Calculated properties

PBEsol gives monoclinic F6K5Rb (space group C2/m) an average nearest-neighbor distance around K (CN = 6) of 2.668 Å and an average nearest-neighbor distance around Rb (CN = 6) of 2.744 Å.